DFT results

TPSS gives a two-dimensional structure of BiSbSe2Te in R3m, no. 160 (1 layer) a valence band maximum below the vacuum level of 5.6 eV.